Within PET-OMat-S (machine-learned potential), tetragonal Ti2Cu5Pd intermetallic in I4/mmm (remark: doubtful: the cell and its end members may not have kept one structure) is found to have a mixing enthalpy with respect to Pm-3m TiPd3 and Pm-3m TiCu3 of 10.26 meV per atom.
tetragonal TiCu2Pd intermetallic in P4/mmm was studied in DFT-HSE06 (remark: doubtful: the cell and its end members may not have kept one structure), where its mixing enthalpy with respect to Pm-3m TiPd3 and Pm-3m TiCu3 equals -46.47 meV per atom.